DFT results

At the HSE06-D3(BJ)//r²SCAN+rVV10 level, the etch step (*O)SiF3 + Cl2(g) → *OCl + SiClF3(g) (Cl2 breaking the last Si-O back bond; once the site has reacted with 2 HF) on α-cristobalite SiO2(101) with 4.9 NH2 per nm² (1.63 nm² cell) (remark: r2SCAN+rVV10 missed its lab check on barriers; a lower path may exist; the surface is metastable, as it has a lower form) shows an activation barrier relative to the adsorbed reactants of 3.35 eV, a TS energy relative to isolated reactants of 2.95 eV and a ΔE‡_rev (adsorbed products → TS) of 1.71 eV. According to HISS, an O vacancy with added H and F near the interface of monoclinic HfO2(001) on amorphous SiO2 (0.7 Å into the monoclinic HfO2 from interface 1) (remark: one site in one model; not checked against measurements) has a passivation reaction energy (negative if exothermic) exchanging atoms with H2 molecules and F2 molecules (Fermi level at mid-gap of monoclinic HfO2) of -5.61 eV and a passivation reaction energy (negative if exothermic) from HF (Fermi level at mid-gap of monoclinic HfO2) of -2.57 eV. At the HSE06-D3(BJ)//r²SCAN+rVV10 level, the reaction N2H4(g) → N2H3* + H* (dissociative adsorption; N2H3 goes to the In adatom and H to the N rest atom) at an adatom and the nearest rest atom (bare In and bare N) on bare InN(000-1)-2×2 surface with In adatoms (1.30 nm² cell) (remark: r2SCAN+rVV10 missed its lab check on barriers) shows an activation barrier relative to the adsorbed state of 0.34 eV, an ETS relative to separated reactants of -1.20 eV and a ΔE‡_rev of 1.42 eV. At the LAK on r²SCAN geometries level, 4H-SiC (P63mc) with a substitutional Tl concentration of 1.3×10²¹/cm³ (2.78% of C lattice sites) (periodic array of neutral dopants, site beside 4 Si (hexagonal), at the undoped r2SCAN lattice, site symmetry 3m, no spin-orbit coupling) (remark: not checked against measurements; another form is close in energy, and other methods may prefer it) shows a calculated mean energy of the second-lowest majority-spin in-gap impurity band relative to the VBM of 1.54 eV, a calculated lower edge of the second-lowest majority-spin in-gap impurity band relative to the valence band maximum of 1.36 eV, a calculated top edge of the second-lowest spin-majority impurity band in the band gap relative to the valence band maximum of 2.20 eV, a filled fraction of the second-lowest in-gap impurity band (majority spin) of 99 %, a Tl-projected weight of the second-lowest majority-spin impurity band within the bandgap of 31 % and a share of the second-lowest majority-spin intragap impurity band carried by the host atoms adjacent to the Tl dopant of 26 %. According to r2SCAN meta-GGA, an In atom (bonded to 6 O; 2.81 Å from the defect) at interstitial H (charge +1; as a hydroxyl; nearest metals Zn at 2.4 Å, In at 2.6 Å, Zn at 2.7 Å, In at 2.7 Å and In at 2.8 Å) in amorphous indium zinc oxide with an atomic In:Zn ratio of 5:1 (remark: such values missed their lab check, which had only other elements; a learned potential made the glass) has a QCC C_Q for In-115 of -238 MHz and a η (EFG) of 0.88. At the harmonic transition-state theory on rev-vdW-DF2 level, the dissociation of adsorbed CH3CHC into adsorbed CH2CHC and H on Ir(100) (remark: this method missed its lab check on barriers) shows a base-10 logarithm of the forward reaction rate constant in s⁻¹ at 200 °C of 6.8, a base-10 logarithm of the forward reaction rate constant in s⁻¹ at 300 °C of 7.7, a base-10 logarithm of the forward reaction rate constant in s⁻¹ at 400 °C of 8.4 and a common logarithm of the rate constant of the back reaction in s⁻¹ per site, at 300 °C and unit coverages of 5.3. At the r²SCAN+rVV10 level, atomic N adsorbed on fluorinated hexagonal La2O3(0001), with 15.0 F per nm² (coverage 0.83 per nm²) (remark: one of several forms of this termination; the surface is metastable, as it has a lower form; a bond of the surface opens) shows a net charge of the adsorbed species by Bader partitioning of -0.57 e, an adsorption-induced change in vacuum level, ΔE_vac of -0.03 eV and an absolute net spin population of the adsorbate from Hirshfeld analysis of 0.54 μ_B. At the TASK on r²SCAN geometries level, α-phase Ga2O3 (space group R-3c) with 3.12% of the Ga atoms replaced by Ti (1.3×10²¹ cm⁻³) (periodic array of neutral dopants, at the undoped r2SCAN lattice, site symmetry 1, no spin-orbit coupling) (remark: not checked against measurements; another form is close in energy, and other methods may prefer it) shows a mean energy of the second-lowest majority-spin Ti d level in the conduction band above the valence band edge of 7.39 eV, a minimum energy of the second-lowest majority-spin Ti d band within the conduction band, measured from the valence-band edge of 7.04 eV, a second-lowest majority-spin Ti d CB-level top, E − E_VBM of 7.82 eV, an electron occupancy of the next-to-lowest majority-spin Ti d level lying in the conduction band of 0.0 % and a Ti character of the second-lowest majority-spin Ti d resonance in the conduction band of 53 %. At the HSE06 on r²SCAN geometries level, an In atom (bonded to 7 O; to 5 O without the defect; 2.85 Å from the defect) at interstitial H (charge +1; as a hydroxyl; nearest metals Zn at 2.5 Å, In at 2.5 Å, In at 2.8 Å, In at 2.9 Å and Ga at 2.9 Å) in amorphous indium gallium zinc oxide with an atomic ratio of In:Ga:Zn = 3:1:2 (remark: such values missed their lab check, which had only other elements; a learned potential made the glass) shows a QCC C_Q for In-115 of -493 MHz. According to HISS, interstitial H near the Ge(001)/HfO2 interface (1.4 Å into the amorphous HfO2 from interface 2, the lower (001) face of Ge against HfO2, bonded to 1 O at charge +1, bonded to 2 Hf at charge -1, Fermi level at the VBM of Ge, against H2 molecules) (remark: one site in one model; includes a wider rearrangement of the stack; its depth differs with its charge; not checked against measurements) has an E_f (q = -1) of 3.05 eV. At the HISS level, an O vacancy near the interface of HfO2/SiO2 on Si(001) (model 2) (2.4 Å into the amorphous SiO2 from interface 3, the second interface of SiO2 with HfO2, at a site bonded to 2 Si, Fermi level at the VBM of Si, against O2 molecules) (remark: one site in one model; not checked against measurements) shows an E_f (q = +2) of 6.91 eV and an E_f (q = 0) of 6.21 eV. According to LAK on r²SCAN geometries, a Ga atom (bonded to 4 O; 3.77 Å from the defect) at an O vacancy with one H 3.9 Å away (charge -1; as H on metal; the missing O was bonded to 2 Ga and 2 Zn; the metals nearest to the vacant site are Ga at 1.4 Å, Ga at 1.7 Å, Ga at 2.1 Å, Ga at 3.0 Å and Ga at 3.6 Å) in amorphous gallium zinc oxide with an atomic Ga:Zn ratio of 5:1 (remark: such values missed their lab check; a learned potential made the glass; metals trap two of the electrons) has a C_Q (e²qQ/h) of ⁷¹Ga of 14.7 MHz.